Calculated properties

crystal & space group & case & functional & remark & result & experiment \\
\hline
ordered NaIn$_{0.5}$Ga$_{0.5}$Se$_2$ & I$\bar{4}$ & (100)-oriented surface, 16.8 Å film & r2SCAN meta-GGA & - & electron affinity (EA) 4.1 eV & - \\
Cd2Mg3ZnO6 & Cm & - & GW (G0W0 from r²SCAN) & - & calculated bandgap 2.7 eV & - \\
CdAt2 & R-3m & sheet, 2 layers & DFT-LDA & - & harmonic mean of the directional hole effective masses 0.443 m_0 & - \\
orthorhombic Ba$_2$SiO$_4$ & - & - & r²SCAN+D4 & doubtful: it includes the strain energy of another functional's geometry & formation energy per atom -3.3 eV/atom & formation enthalpy = -2284.9 kJ/mol (298 K) \\
Sc8Ag4LiMg2Cu & Imm2 & - & PET-OMat-S (machine-learned potential) & - & isotropic aggregate V$_S$ 2.330 km/s; Debye temperature from elastic constants 283.8 K & - \\
ZrTa2WC4 & C2/m & - & BEEF-vdW & - & formation energy per atom -0.5 eV/atom & - \\
1T-TiSe2 & P-3m1 & As substituting for Ti, 1 in 9 & r²SCAN+rVV10 & - & average DOS within approximately ±0.4 eV of the Fermi level 0.247 states/eV per atom & - \\
La2Ni3AlGe4 & C222 & Si substituting for Ge (site 1 of 3), 1 in 12 & DFT-LDA & - & average DOS within approximately ±0.4 eV of the Fermi level 0.426 states/eV per atom & - \\